Within HSE06 on r2SCAN geometries (VASP), Ca_Al at the (111) intrinsic stacking fault in cubic Al1 N1 [F-43m] (charge -1, relative to its site in the bulk on the polar fault's lower-energy side) (remark: not checked against measurements; uncertain by about 0.02 eV from the potential step across the fault) is found to have a segregation energy in a hexagonally stacked layer 0.3 Å from the fault centre towards the cation face of 0.195 eV, an E_site (hexagonal stacking, 2.2 Å from the fault midplane toward the anion face) of 0.055 eV and a segregation energy E_seg (negative if favorable) in locally cubic stacking, 4.7 Å from the fault center on the anion-face side of -0.083 eV. Within r2SCAN molecular dynamics, one impact of a neutral 25 eV Xe atom on uncovered (-111) face of HfO2 in the monoclinic phase (incident along the normal, on a line that passes 0.80 Å from O 1.2 Å below the top and 1.59 Å from Hf 1.2 Å below the top, slab at 0 K) (remark: one trajectory, not a mean) is found to have a maximum depth d_max of Xe below the topmost host atom (negative above it) of 0.56 Å, a closest-approach distance r_min of the projectile to any hafnium atom of 2.10 Å, a closest-approach distance r_min of the projectile to any oxygen atom of 2.16 Å, a maximum recoil energy of any O target atom of 3.08 eV and a maximum recoil energy of any Hf target atom of 5.56 eV. Within harmonic transition-state theory on rev-vdW-DF2, the reaction Hf(CH3OH)(MeCp)2N* → Hf(MeCp)2N* + CH3OH* on Hf/N-terminated HfN(100) (remark: this method missed its lab check on barriers) is found to have a log10 of the rate constant of the forward reaction in s⁻¹ at 200 °C of 11.6, a log10 of the rate constant of the forward reaction in s⁻¹ at 300 °C of 11.7 and a log10 of the rate constant of the forward reaction in s⁻¹ at 400 °C of 11.8. Within ωB97M-V/C-PCM//B3LYP-D4, Si–H bond cleavage in SiF3-H by NH2O⁻ in aqueous solution (3 further explicit waters, etchant at 1 mol/L, associative path) (remark: this method missed its lab check; no saddle was found, so a constrained structure stands in for it) is found to have a ΔG_TS1 relative to the sum of the isolated reactants (Si–O bond making, T = 25 °C) of 39.9 kJ/mol.